HfSiO4 [I41md]; SevenNet-l3i5 (machine-learned potential) (remark: doubtful: the cell and its end members may not have kept one structure); mixing enthalpy with respect to P42/mnm SiO2 and P42/mnm HfO2 155.0 meV/atom